Computed values

formula	space group	system	method	remark	result
amorphous Ga-Zn oxide (Ga:Zn = 1:1)	-	O atom (bonded to 2 Ga and 2 Zn at 1.90 to 2.06 Å), defect-free, quenched sample 5	HSE06 on r²SCAN geometries	such values missed their lab check; a learned potential made the glass	nuclear quadrupole coupling constant C_Q of ¹⁷O -2.56 MHz
NiSi(010) (clean surface, Pnma indexing, b = shortest axis)	-	O atom (bonded to C, and to Si of the surface) of intact adsorbed Cr(CO)6, coverage 0.89 per nm²	RPBE ΔSCF on r²SCAN+rVV10 geometries	its lab check passed, but had no case like this; the thin slab distorts; the surface is metastable, as it has a lower form; at best metastable, as a reacted form is lower	O 1s core-level binding energy relative to EF (calibrated against one experimental peak) 531.29 eV
amorphous In-Ga-Zn oxide (In:Ga:Zn = 1:3:2)	-	In atom (bonded to 4 O and 1 H; to 5 O without the defect; 1.96 Å from the defect) at interstitial H (charge -1; as H on metal; nearest metals Zn at 1.8 Å, In at 2.0 Å, Zn at 2.0 Å, Ga at 3.1 Å and Zn at 3.6 Å)	LAK on r²SCAN geometries	such values missed their lab check, which had only other elements; a learned potential made the glass; usually not the lowest form at this charge; includes a lasting rearrangement of the glass	¹¹⁵In nuclear quadrupole coupling constant (C_Q) 282 MHz
decomposition of surface-bound N2O to surface-bound NO and N on Mo(110) with 10.7 coadsorbed CO per nm²	-	1.12 nm² cell	RPBE//rev-vdW-DF2	the barrier may be too high, as the path starts above the reactants' lowest state; the clean surface's value is doubtful	change in transition-state energy from the clean surface, with both energies relative to the gas 2.07 eV
wurtzite Al0.75Y0.25N(0001) capacitor with Zr(0001) electrodes under short-circuit boundary conditions	-	8 cation planes thick, ordered alloy with zigzag chains of the rarer cation, hcp Zr strained to fit the film, single domain	r²SCAN+rVV10	not checked against measurements	bulk-averaged out-of-plane polar cation–anion offset Δz_bulk 0.57 Å
GaN with SiO2 films on its polar faces	-	Si atom (bonded to 3 O at 1.62 to 1.65 Å and 1 Si at 2.36 Å; 1.2 Å from the defect's centre; 5.0 Å into the amorphous SiO2 from the interface at the N face (000-1) of GaN) at an O vacancy (charge 0; 4.1 Å into the amorphous SiO2 from the interface at the N face (000-1) of GaN) in a stack	PBEsol ΔSCF on HSE06 geometries	atoms' shifts narrowly missed their lab check; one small model of the interface; the frozen core made Si's shifts 12% too large in test molecules	Si 2p BE shift vs. the same atom without the defect -0.69 eV; initial-state component of the Si 2p CLS vs. the same atom in the defect-free cell -0.26 eV; final-state (screening) contribution to the Si 2p binding energy shift relative to the same atom in the defect-free structure -0.43 eV
ordered Hf0.5Zr0.5O2	Pc	aluminum–lanthanum complex (Al_Hf–La_Hf), polar orthorhombic phase, Hf and Zr in alternate (001) planes, charge -1, spin 1/2, about C1 symmetry	r²SCAN on HSE06 geometries	this charge is never the stable one	combined contribution of all aluminum atoms to the net spin magnetisation -0.01 electrons; combined contribution of all hafnium atoms to the net spin magnetisation 0.00 electrons; combined contribution of all lanthanum atoms to the net spin magnetisation 0.01 electrons; combined contribution of all oxygen atoms to the net spin magnetisation 1.01 electrons; combined contribution of all zirconium atoms to the net spin magnetisation -0.01 electrons
bare Al(111) slab	-	O atom (in CO; bonded to C) of the adsorbed product of the step Ni(CO)4 → Ni(CO)3* + CO*, coverage 0.91 per nm²	r²SCAN+rVV10	the product may have lower forms	length of the O–C bond 1.15 Å; Δz above the uppermost heavy atom of the adsorbate-free surface 3.1 Å
(101) surface of α-cristobalite SiO2 with 4.9 Q³ silanols/nm²	-	loss peak (mostly the O-H stretch of OH bonded to Hf and Si) in the infrared difference spectrum (after less before, reacting groups only, field normal to the surface, 20 cm-1 line width) of the step Hf-O-H* + GaMe3 → Hf-O-GaMe2* + CH4 (earlier: HfCl4 binds at O-H and loses Cl as HCl, then H2O replaces the grafted group's Cl with OH, releasing HCl (three times)), 1.6 nm² cell	r²SCAN+rVV10	not checked against measurements; the product may have lower forms	infrared (IR) absorption intensity lost per simulation cell, as for one line of the same height 14 km/mol
TaAs	I4_1md	freestanding 0.59-nm-thick (001)-oriented thin film, 4 atomic layers, unlike faces with the top one Ta-terminated, with 8.4 O atoms/nm² adsorbed in an ordered layer on the top face	PBEsol on rescaled r²SCAN geometries	-	N(EF) per atom of the conductor 0.345 states/(eV atom)
Mg_Co at the Σ11 (113)[1-10] symmetric tilt grain boundary in CaF2-type CoSi2	-	one solute atom per 0.94 nm²	r2SCAN meta-GGA	not checked against measurements	segregation energy from its most stable form, off the lattice sites beside an empty Co site, in bulk CoSi2 (negative if bound) (most stable site) -2.34 eV
Cu(P(CH3)3)(acac) adsorbed on Al/Cu-terminated θ-CuAl2(101)	-	acac: acetylacetonate	detailed balance with unit sticking on rev-vdW-DF2	this method missed its lab check on binding energies; some starts fell apart, so it may be short-lived	log10 k_des (s⁻¹) at 200 °C -9.1; log10 k_des (s⁻¹) at 300 °C -4.3; log10 k_des (s⁻¹) at 400 °C -0.9